DFT results

- amorphous SiO$_2$ with an amorphous HfO$_2$ overlayer, Si atom (bonded to 3 O at 1.67 to 1.70 Å and 1 Hf at 2.79 Å; 2.8 Å from the defect's centre; 0.9 Å into the amorphous SiO2 from the interface) at an O vacancy with added H (charge -1; 1.6 Å into the amorphous HfO2 from the interface) in a stack: HSE06 ΔSCF (remark: atoms' shifts narrowly missed their lab check; one small model of the interface; includes a wider rearrangement of the stack; atoms move off their sites; the frozen core made Si's shifts 12% too large in test molecules) Si 2p core-electron binding energy shift (ΔCEBE), zeroed at the interior average of the amorphous SiO$_2$ film without the defect -2.04 eV
- HfO$_2$/SiO$_2$ on strained Si$_{0.75}$Ge$_{0.25}$(001) lattice-matched in plane to Si, Si atom (bonded to 1 O at 1.65 Å, 1 Br at 2.25 Å, 1 Si at 2.31 Å and 1 Ge at 2.32 Å; bonded to the added Br; 0.8 Å into the Si0.75Ge0.25 from the Si0.75Ge0.25/SiO2 interface at the channel's upper face) at a Si dangling bond (backed by one Ge, one O and one Si) with added Br (charge 0; 0.2 Å into the Si0.75Ge0.25 from the Si0.75Ge0.25/SiO2 interface at the channel's upper face) in a stack: r2SCAN ΔSCF on HSE06 geometries (remark: atoms' shifts narrowly missed their lab check; one small model of the interface; the alloy is an ordered stand-in; the frozen core made Si's shifts 12% too large in test molecules) Si 2p BE shift vs. the same atom without the defect 0.60 eV